Computed values

Q: What does BEEF-vdW give for Re3HfS4Te4 (R3m) (remark: doubtful: it includes the strain energy of another functional's geometry)?
A: The E$_{f}$ is -0.49 eV atom⁻¹.

Q: What does DFT-HSE06 give for BeCu$_{2}$GeTe$_{4}$ (I-4)?
A: The computed direct band gap is 1.133 eV.

Task: estimate the vdW-DF-cx result for Os$_{2}$Sc (Fd-3m).
Answer: average volume per atom 16.4 Å³ per atom

Task: estimate the GFN1-xTB (tight binding) result for zincblende Si$_{0.5}$Ge$_{0.5}$ (-1% uniaxial strain along [001]).
Answer: average volume per atom 23.1 Å³ per atom

Task: estimate the rev-vdW-DF2 result for ClGaS (R3m).
Answer: E$_{f}$ -1.01 eV atom⁻¹

Q: What does HSE06+BSE give for At$_{2}$Ca (P-3m1) (+1% biaxial strain in the (0001) plane)?
A: The RI at 589 nm (incl. excitons) is 2.355.

Q: What does PET-MAD-S 1.6 (machine-learned potential) give for CuPd$_{2}$Sn$_{4}$ (R-3m)?
A: The K$_{0}$ is 85 GPa.

Task: estimate the DFT-PBEsol result for Ge$_{2}$Pt$_{2}$SeTe (P2$_{1}$).
Answer: computed direct band gap 0.791 eV

Q: What does LAK give for Ge$_{2}$NiPdPt$_{2}$ (P3m1)?
A: The N(E) within ~0.2 eV of E$_{F}$ is 0.354 states/eV per atom.

Q: What does DFT-r2SCAN give for Ge$_{4}$Ir (P3$_{1}$21) (-3% biaxial strain in the (0001) plane)?
A: The lattice strain perpendicular to the (0001) planes is 1.921 %.

Q: What does N12 give for Ag$_{3}$Au$_{3}$CoIn$_{5}$ (P3m1)?
A: The N(E) within ~0.4 eV of E$_{F}$ is 0.628 states/eV per atom, the spin polarization around the Fermi energy is -37.45 % and the highest spin moment of any atom is 1.491 μ_B.

Q: What does DFT-HSE06 give for As$_{2}$Ga$_{2}$In$_{3}$Sb$_{3}$ (Cm) (on the lattice of In3Al2As2Sb3)?
A: The computed band-gap energy is 0.17 eV.